- NiPtFeMn (Pmmm, #47), uniaxial [001] strain of +3%: DFT-LDA magnetic moment 0.0 μB per atom
- LaLuCO (R3m), +3% uniaxial strain along [0001]: r2SCAN meta-GGA energy relative to the unstrained cell 7.585 meV/atom, uniaxial stress, positive in tension 5.117 GPa
- Sr2CP2Cl2 (C2/m, #12), (001)-plane biaxial strain: -1%: GLLB-SC (remark: doubtful) electron effective mass 3.55 electron masses
- PtSnS2Se2, 2D form, +0.8% equibiaxial in-plane strain: PW91 electron affinity 4.7 eV